single Ga atom on free-standing ML h-BN with an N-rich 5-7 tilt grain boundary (N-N bonds, misorientation 21.8°), adsorbed from below by r²SCAN+rVV10 (remark: this method missed its lab check) -> signed height from the midplane of the layer, positive above -1.84 Å
GeSe₂ glass, reaction Ge-Se + H2 → Ge-H + H-Se of one molecule with one Ge-Se bond, transition state for attack on a representative 2.38 Å Ge–Se bond, attacked Ge coordinated by 4 Se, leaving Se by 2 Ge at 80° to that bond by r²SCAN+rVV10 (remark: a learned potential made the glass; other bonds change too) -> magnitude of the imaginary frequency with all other glass atoms fixed 226 cm⁻¹, d(Ge–Se) between the attacked and leaving atoms 3.89 Å, distance between the attacked Ge and the attacking H of the molecule 1.97 Å, H–H separation between the attacking and transferring atoms of the molecule 0.82 Å, internuclear distance r from the migrating H to the leaving-group Se 2.04 Å
α-cristobalite SiO₂(101) with a single-silanol density of 4.9 nm⁻², band of the Si-O stretch of OH bonded to Si (mixed with the bend of OH bonded to Si; motion of the slab's own bonds; the lower in wavenumber of 2 such; 2 modes per cell) at the reacting site before the step B-O-H* + HfCl4 → B-O-HfCl3* + HCl (earlier: BCl3 binds at O-H and loses Cl as HCl, then H2O replaces the grafted group's Cl with OH, releasing HCl (twice)), simulation cell of 1.6 nm² by DFT (PBEsol) (remark: not checked against measurements; rough, from few k-points) -> IR intensity per cell summed over both in-plane directions 180 km/mol
dissociation of Ir(acac)(CO)₂* into Ir(CO)₂* and acac* on Ir(111) holding 7.4 O adatoms per nm², 1.61 nm² cell, acac: acetylacetonate by r²SCAN+rVV10//rev-vdW-DF2 (remark: the same calculation in rev-vdW-DF2 missed its lab check on clean surfaces' barriers; the barrier may be far too high, as the path may not begin at the reactant's lowest pose; DFT didn't follow the whole path) -> forward barrier E_a,fwd, referenced to the adsorbed reactant 1.55 eV, E_a,app (from the gas-phase reactant) -0.89 eV, E_TS(covered) − E_TS(clean), both relative to the gas phase 1.51 eV
polar Pca2_1 ZrO₂(001) slab between the (110) faces of two tungsten electrodes shorted together, 8 cation planes thick, bcc W strained to fit the film, abrupt single-domain model, polarization counted from cubic fluorite, with 1/2 H added for each outermost cation at its top interface, polarized away from the top interface by LDA on r²SCAN+rVV10 geometries (remark: not checked against measurements) -> n-type Schottky barrier shift at the top interface with respect to the stoichiometric case -0.02 eV
Me-amd* + SiI₂* formation from SiI₂N(C(CH₃)(NCH₃))(CH₃)* on (110)-oriented, Co/Si-terminated CoSi₂, Me-amd: N,N'-dimethylacetamidinate by harmonic transition-state theory on rev-vdW-DF2 (remark: this method missed its lab check on barriers) -> log10 of the forward rate constant in s⁻¹ at 200 °C 7.5, log10 of the forward rate constant in s⁻¹ at 300 °C 8.4, log10 of the forward rate constant in s⁻¹ at 400 °C 9.0
ordered Hf₀.₅Zr₀.₅O₂ (Pc), pair made of O-site F and Hf-site Si, polar orthorhombic phase, Hf and Zr in alternate (001) planes, charge 0, spin 1/2, on the O site with 2 Hf and 1 Zr at a mean 2.11 Å, about C1 symmetry, nucleus: Hf with 7 O at 2.03 to 2.26 Å, 3.39 Å from the atom with the most spin by DD-PBE0 on HSE06 geometries (remark: this charge is never the stable one; the isotropic part lacks core polarization) -> isotropic hyperfine coupling constant of ¹⁷⁷Hf 16.2 MHz, ¹⁷⁷Hf anisotropic hyperfine parameter b (A∥ = a + 2b) 1.07 MHz
bare NiSi (010) substrate (Pnma axes, b < a, c), C atom (bonded to 3 C and O) of intact adsorbed tBuOH, θ = 0.89 nm⁻² by RPBE ΔSCF on r²SCAN+rVV10 geometries (remark: not checked against measurements; the thin slab distorts; the surface is metastable, as it has a lower form) -> core-level C 1s binding-energy shift (relative to C bonded to O and 3 C in gaseous tBuOH, after adding the adsorbate-free surface's work function) -0.29 eV
RuAl (Pm-3m), randomly placed Al vacancies, 2.8 per 100 lattice sites, or 6% of the Al sites, begun with parallel moments by r²SCAN on PBEsol geometries (remark: this functional tends to overestimate metals' moments; relaxed without spin) -> DOS at E_F 0.78 states/(eV atom)
reaction Al(Me-amd)I* → Al(Me-amd)* + I* on Al/Cu-terminated η2-CuAl(001) (axes b < c < a), Me-amd: N,N'-dimethylacetamidinate by rev-vdW-DF2 (remark: this method missed its lab check; the saddle has no imaginary mode on a rigid slab; the top lies below the separated reactants or products) -> forward barrier E_a,fwd, referenced to the adsorbed reactant 0.57 eV
InGaZnO₄ (amorphous, surface OH: 6.9 nm⁻²), band of the O-H stretch of weakly hydrogen-bonded OH bonded to In and Zn (one mode per cell) at the reacting site after the step O-H* + O-SiH2(NEt2)* → (O)2SiH2* + HNEt2 (earlier: SiH2(NEt2)2 binds at O-H and loses NEt2 as HNEt2), simulation cell of 1.2 nm² by DFT (PBEsol) (remark: one small patch, and a learned potential made the glass; the product may have lower forms) -> average length of the stretching bonds 0.983 Å
wurtzite AlN (P63mc), C on N's site next to Mg on Al's site, in its lowest form at each charge by DD-r²SCAN (remark: the pair may not be bound; not checked against measurements) -> trap level E_t − E_v (1−/2−) 3.68 eV, pressure coefficient of ε(-1/-2) − E_V 6 meV/GPa, shift per unit pressure of the (-1/-2) trap depth measured from the conduction band edge, E_C − E_T 38 meV/GPa